DFT results

aqueous In–P cleavage intermediate of In(OH)2(H2O)-PH2 (cluster model for InP) with OH⁻ as the attacking species, 3 further explicit waters, etchant at 1 mol/L, hydrolysis; at this point: with the bond broken and no new group other than water on the metal by B3LYP-D4/C-PCM => In–P(leaving group) distance 3.949 angstrom
second activated complex formed as H3PO4 splits the indium–phosphorus bond of InCl2(H2O)-PH2 (a cluster mimicking InP) in aqueous solution, 3 further explicit waters, etchant at 1 mol/L, a path on which the metal first binds the new group; at this point: 2 H transfers by B3LYP-D4/C-PCM => In–P(leaving group) distance 2.516 angstrom, magnitude of the imaginary wavenumber 1037 cm^-1